With HSE06, we obtain for monoclinic W₄Ni₃ in Cm, no. 8 a density of states within about 0.2 eV of the Fermi energy of 0.605 states/eV per atom. Calculations on a (10-10)-oriented film of CaBi (about 13 Å thick) with rVV10 (remark: doubtful) yield a density of states within about 0.2 eV of the Fermi energy of 0.310 states/eV per atom.